Calculated properties

RPBE gives Nb diffusion along the Σ5 (210)[001] symmetric tilt grain boundary in fcc Ir (remark: the same calculation in r2SCAN missed its lab check) an energy barrier for migration along [001] of the pair formed by Nb on an Ir site and an Ir vacancy of 1.74 eV, a diffusion barrier of the Nb interstitial or interstitialcy along [001] of 1.84 eV and a diffusion barrier of the Nb interstitial or interstitialcy along [1$\bar{2}$0] of 2.15 eV.